| Compound | Symmetry | Theory | ΔH$_f$ [eV atom⁻¹] |
|---|---|---|---|
| CoMnS$_2$ | #122 | r²SCAN | -0.81 |
| LiBaTaO$_4$ | #82 | HSE06 | -2.85 |